{"compound": "HfN3Ti2", "space_group": "P-3m1, trigonal", "method": "SevenNet-l3i5 (machine-learned potential)", "G_Hill [GPa]": 131.0, "VRH Young's modulus [GPa]": 337.8, "elastic stiffness coefficient c11 [GPa]": 422.6, "elastic stiffness coefficient c12 [GPa]": 178.4, "elastic stiffness coefficient c13 [GPa]": 193.5, "elastic stiffness coefficient c33 [GPa]": 430.6}
{"compound": "CaF4Sr", "space_group": "P4/mmm, tetragonal", "method": "SevenNet-0 (machine-learned potential)", "G_Hill [GPa]": 32.60, "VRH Young's modulus [GPa]": 84.82, "elastic stiffness coefficient c11 [GPa]": 112.0, "elastic stiffness coefficient c12 [GPa]": 56.14, "elastic stiffness coefficient c13 [GPa]": 42.11, "elastic stiffness coefficient c33 [GPa]": 135.4}
{"compound": "B2Fe3Mn", "space_group": "Fmm2, orthorhombic", "method": "PET-OMat-S (machine-learned potential)", "G_Hill [GPa]": 125.8, "VRH Young's modulus [GPa]": 297.1, "VRH Poisson's ratio": 0.181, "polycrystalline P-wave velocity [km s⁻¹]": 6.567, "S-wave velocity of the polycrystalline material [km s⁻¹]": 4.098, "elastic Debye temperature θD [K]": 645.8}
{"compound": "LiAlO2", "space_group": "P4/mmm", "method": "DFT (PBEsol)", "G_Hill [GPa]": 163.3, "VRH Young's modulus [GPa]": 384.6, "elastic stiffness coefficient c11 [GPa]": 399.5, "elastic stiffness coefficient c12 [GPa]": 33.58, "elastic stiffness coefficient c13 [GPa]": 87.98, "elastic stiffness coefficient c33 [GPa]": 628.5}
{"compound": "Ge", "method": "MACE-MPA-0 (machine-learned potential)", "G_Hill [GPa]": 42.39, "VRH Young's modulus [GPa]": 106.7, "elastic stiffness coefficient c11 [GPa]": 112.2, "elastic stiffness coefficient c12 [GPa]": 54.01, "elastic stiffness coefficient c44 [GPa]": 54.54, "VRH Poisson's ratio": 0.258, "experiment": "shear modulus = 52 GPa (300 K, sqrt(C44(C11-C12)/2) from single-crystal constants), Young's modulus = 133 GPa (single crystal, 298 K, whisker, along its axis), C11 = 129 GPa (cubic, single crystal, 298 K), C12 = 47.9 GPa (single crystal, 293 K, ultrasonic), C44 = 67 GPa (diamond, single crystal), Poisson's ratio = 0.278 (close to -s12/s11, cube-axis value)"}
{"compound": "Ru2AlGe", "space_group": "P4/mmm", "method": "PET-OMAD-S (machine-learned potential)", "G_Hill [GPa]": 99.06, "VRH Young's modulus [GPa]": 256.8, "ΔE_mix vs. Pm-3m RuGe and Pm-3m RuAl [meV atom⁻¹]": -55.38, "VRH Poisson's ratio": 0.296, "polycrystalline P-wave velocity [km s⁻¹]": 5.999, "S-wave velocity of the polycrystalline material [km s⁻¹]": 3.227}
{"compound": "CuSn2Zr", "space_group": "P4/nmm, tetragonal", "method": "PET-OMat-S (machine-learned potential)", "G_Hill [GPa]": 42.19, "VRH Young's modulus [GPa]": 109.7, "elastic stiffness coefficient c11 [GPa]": 150.9, "elastic stiffness coefficient c12 [GPa]": 68.51, "elastic stiffness coefficient c13 [GPa]": 66.68, "elastic stiffness coefficient c33 [GPa]": 122.8}
{"compound": "Cr2LiNa3O8", "space_group": "Amm2, orthorhombic", "method": "PET-OMAD-S (machine-learned potential)", "G_Hill [GPa]": 16.47, "VRH Young's modulus [GPa]": 43.29, "frequency of the highest optical mode at Γ in the computed cell [1/cm]": 966.2, "ΔE_mix vs. Cmcm Na2CrO4 and Cmcm Li2CrO4 [meV atom⁻¹]": 15.20}
{"compound": "ClFNa2", "space_group": "P4/mmm, tetragonal", "method": "DFT (PBE)", "G_Hill [GPa]": 18.46, "VRH Young's modulus [GPa]": 45.96, "ΔE_mix vs. Fm-3m NaF and Fm-3m NaCl [meV atom⁻¹]": 120.9, "VRH Poisson's ratio": 0.245, "polycrystalline P-wave velocity [km s⁻¹]": 4.952, "S-wave velocity of the polycrystalline material [km s⁻¹]": 2.879}
{"compound": "Pd2PtAu2Ag", "space_group": "Amm2", "method": "PET-OMat-S (machine-learned potential)", "G_Hill [GPa]": 41.15, "VRH Young's modulus [GPa]": 113.2, "frequency of the highest optical mode at Γ in the computed cell [1/cm]": 176.4, "ΔE_mix vs. Amm2 Pt3Au2Ag and Amm2 Pd3Au2Ag [meV atom⁻¹]": -0.749}
{"compound": "B1 CdS", "method": "DFT-LDA", "G_Hill [GPa]": 42.87, "VRH Young's modulus [GPa]": 112.6, "elastic stiffness coefficient c11 [GPa]": 186.7, "elastic stiffness coefficient c12 [GPa]": 57.63, "elastic stiffness coefficient c44 [GPa]": 32.43, "VRH Poisson's ratio": 0.314, "experiment": "CdS (hexagonal, P63mc): shear modulus = 15 GPa (293 K, polycrystal average from single-crystal data), Young's modulus = 42 GPa (293 K, polycrystal average from single-crystal data), Poisson's ratio = 0.38 (polycrystal, 293 K)"}
{"compound": "O4SiSn", "space_group": "P21, monoclinic", "method": "SevenNet-l3i5 (machine-learned potential)", "G_Hill [GPa]": 13.98, "VRH Young's modulus [GPa]": 25.63}
{"compound": "Ga2AlP2As", "space_group": "Imm2", "method": "PET-OMat-S (machine-learned potential)", "G_Hill [GPa]": 45.16, "VRH Young's modulus [GPa]": 112.1, "VRH Poisson's ratio": 0.241, "empirical Vickers hardness estimate [GPa]": 6.818, "polycrystalline P-wave velocity [km s⁻¹]": 5.858, "S-wave velocity of the polycrystalline material [km s⁻¹]": 3.421}
{"compound": "AuGeK3Si3", "space_group": "Pmn21, orthorhombic", "method": "PET-MAD-S 1.6 (machine-learned potential)", "G_Hill [GPa]": 10.40, "VRH Young's modulus [GPa]": 27.19, "frequency of the highest optical mode at Γ in the computed cell [1/cm]": 427.9, "ΔE_mix vs. Pmmn K3AuGe4 and Pmmn K3AuSi4 [meV atom⁻¹]": 5.761, "VRH Poisson's ratio": 0.308, "polycrystalline P-wave velocity [km s⁻¹]": 3.355}
{"compound": "C4MoSi3", "space_group": "P3m1, trigonal", "method": "PET-OMAD-S (machine-learned potential)", "G_Hill [GPa]": 113.7, "VRH Young's modulus [GPa]": 289.6, "elastic stiffness coefficient c11 [GPa]": 383.2, "elastic stiffness coefficient c12 [GPa]": 127.4, "elastic stiffness coefficient c13 [GPa]": 107.7, "elastic stiffness coefficient c33 [GPa]": 472.6}
{"compound": "Co2LiO2S2", "space_group": "Cm, monoclinic", "method": "PET-OMat-S (machine-learned potential)", "G_Hill [GPa]": 36.10, "VRH Young's modulus [GPa]": 94.17, "VRH Poisson's ratio": 0.304}